Task: estimate the LAK on r²SCAN geometries result for a Ga atom (bonded to 4 O; 2.92 Å from the defect) at interstitial H (charge -1; as H on metal; nearest metals Ga at 1.6 Å, In at 2.7 Å, Ga at 2.7 Å, Ga at 2.9 Å and Zn at 2.9 Å) in amorphous InGaZnO4 with a low mass density of 5.24 g cm⁻³ (remark: such values missed their lab check; a learned potential made the glass; usually not the lowest form at this charge).
Answer: ⁷¹Ga quadrupolar coupling constant C_Q 20.5 MHz

Q: What does HSE06 on r²SCAN geometries give for a Ga atom (bonded to 4 O; 3.39 Å from the defect) at an O vacancy holding two H (charge 0; as two H on metals; the missing O was bonded to 3 Ga; nearest metals Ga at 1.6 Å, Ga at 1.8 Å, Ga at 2.7 Å, Ga at 2.8 Å and Ga at 3.4 Å) in amorphous Ga2O3 (a-Ga2O3) (remark: such values missed their lab check; a learned potential made the glass)?
A: The ⁷¹Ga quadrupolar coupling constant C_Q is 36.3 MHz.

Task: estimate the HSE06 on r²SCAN geometries result for a Ga atom (bonded to 4 O; 2.42 Å from the defect) at interstitial H (charge +1; as a hydroxyl; nearest metals Ga at 2.4 Å, Ga at 2.4 Å, In at 2.9 Å, In at 3.1 Å and Ga at 3.1 Å) in In-Ga-Zn oxide (amorphous, 2:2:1 metal atomic ratio) (remark: such values missed their lab check; a learned potential made the glass).
Answer: ⁷¹Ga quadrupolar coupling constant C_Q -23.0 MHz

Q: What does HSE06 on r²SCAN geometries give for a Ga atom (bonded to 5 O; 3.65 Å from the defect) at an O vacancy holding one H (charge -1; as H on metal; the missing O was bonded to 1 Ga and 3 Zn; nearest metals Ga at 1.5 Å, Zn at 1.7 Å, Zn at 1.8 Å, Zn at 2.0 Å and Ga at 3.3 Å) in a-GaZnO (Ga:Zn = 1:1) (remark: such values missed their lab check; a learned potential made the glass; metals trap two of the electrons, and in HSE06 such forms are almost never as stable as charge +1)?
A: The ⁷¹Ga quadrupolar coupling constant C_Q is -26.6 MHz.

Task: estimate the r2SCAN result for a Ga atom (bonded to 5 O at 1.85 to 2.24 Å) in In-Ga-Zn oxide (amorphous, 3:2:1 metal atomic ratio) (defect-free, melt-quenched sample 2) (remark: such values missed their lab check; a learned potential made the glass).
Answer: ⁷¹Ga quadrupolar coupling constant C_Q -13.4 MHz and EFG asymmetry parameter η 0.40

Q: What does HSE06 on r²SCAN geometries give for a Ga atom (bonded to 4 O; 3.26 Å from the defect) at interstitial H (charge +1; as a hydroxyl; nearest metals In at 2.4 Å, In at 2.6 Å, In at 2.7 Å, Zn at 2.7 Å and In at 3.1 Å) in In-Ga-Zn oxide (amorphous, 4:1:1 metal atomic ratio) (remark: such values missed their lab check; a learned potential made the glass)?
A: The ⁷¹Ga quadrupolar coupling constant C_Q is 30.0 MHz.

Q: What does LAK on r²SCAN geometries give for a Ga atom (bonded to 4 O; 2.64 Å from the defect) at an O vacancy holding two H (charge +2; as one H on metal and a hydroxyl; the missing O was bonded to 3 Ga; nearest metals Ga at 2.0 Å, Ga at 2.2 Å, Ga at 2.6 Å, Ga at 3.2 Å and Ga at 3.4 Å) in amorphous In-Ga oxide (In:Ga = 1:5) (remark: such values missed their lab check; a learned potential made the glass)?
A: The ⁷¹Ga quadrupolar coupling constant C_Q is 15.2 MHz.

Task: estimate the r2SCAN result for a Ga atom (with a share of the trapped electrons; neighbours O at 1.85, 1.88 and 1.95 Å; nearest metal In at 2.53 Å; 1.6 Å from the defect) at an O vacancy holding one H (charge -1; as H on metal; the missing O was bonded to 1 In, 2 Ga and 1 Zn; nearest metals Ga at 1.6 Å, In at 1.8 Å, Ga at 2.1 Å, Zn at 2.6 Å and Zn at 3.6 Å) in In-Ga-Zn oxide (amorphous, 1:2:1 metal atomic ratio) (remark: such values missed their lab check; a learned potential made the glass; metals trap two of the electrons, and in HSE06 such forms are almost never as stable as charge +1; the sign means little, as η is near 1).
Answer: ⁷¹Ga quadrupolar coupling constant C_Q -23.5 MHz and EFG asymmetry parameter η 0.98

Task: estimate the LAK on r²SCAN geometries result for a Ga atom (bonded to 4 O; to 5 O without the defect; 2.34 Å from the defect) at interstitial H (charge -1; as a hydroxyl; nearest metals Ga at 2.3 Å, Zn at 2.6 Å, Ga at 2.7 Å, Zn at 2.9 Å and Zn at 3.3 Å) in In-Ga-Zn oxide (amorphous, 1:3:2 metal atomic ratio) (remark: such values missed their lab check; a learned potential made the glass; metals trap two of the electrons, and in HSE06 such forms are almost never as stable as charge +1).
Answer: ⁷¹Ga quadrupolar coupling constant C_Q 28.5 MHz

Q: What does r2SCAN give for a Ga atom (bonded to 4 O; 3.26 Å from the defect) at an O vacancy holding one H (charge -1; as H on metal; the missing O was bonded to 4 In; nearest metals In at 2.0 Å, In at 2.1 Å, In at 2.2 Å, In at 2.8 Å and Ga at 3.3 Å) in a-InGaO (In:Ga = 1:2) (remark: such values missed their lab check; a learned potential made the glass; metals trap two of the electrons, and in HSE06 such forms are almost never as stable as charge +1)?
A: The ⁷¹Ga quadrupolar coupling constant C_Q is 7.5 MHz and the EFG asymmetry parameter η is 0.31.

Q: What does r2SCAN give for a Ga atom (bonded to 5 O at 1.84 to 2.08 Å) in amorphous In-Ga-Zn oxide (In:Ga:Zn = 2:3:1) (defect-free, quenched sample 2) (remark: such values missed their lab check; a learned potential made the glass)?
A: The ⁷¹Ga quadrupolar coupling constant C_Q is -15.9 MHz and the EFG asymmetry parameter η is 0.59.

Task: estimate the LAK on r²SCAN geometries result for a Ga atom (bonded to 5 O at 1.86 to 2.08 Å) in In-Ga-Zn oxide (amorphous, 2:1:1 metal atomic ratio) (defect-free, melt-quenched sample 1) (remark: such values missed their lab check; a learned potential made the glass).
Answer: ⁷¹Ga quadrupolar coupling constant C_Q 13.3 MHz

Q: What does r²SCAN with semicore states give for a Ga atom (bonded to 4 O at 1.82 to 1.86 Å) in amorphous In-Ga-Zn oxide (In:Ga:Zn = 5:1:6) (defect-free, quenched sample 3) (remark: such values missed their lab check; a learned potential made the glass)?
A: The ⁷¹Ga quadrupolar coupling constant C_Q is 12.8 MHz.

Q: What does HSE06 on r²SCAN geometries give for a Ga atom (bonded to 4 O; 3.40 Å from the defect) at interstitial H (charge +1; as a hydroxyl; nearest metals Zn at 2.5 Å, Zn at 2.5 Å, Zn at 2.5 Å, In at 2.6 Å and Zn at 3.1 Å) in In-Ga-Zn oxide (amorphous, 1:3:6 metal atomic ratio) (remark: such values missed their lab check; a learned potential made the glass)?
A: The ⁷¹Ga quadrupolar coupling constant C_Q is -17.0 MHz.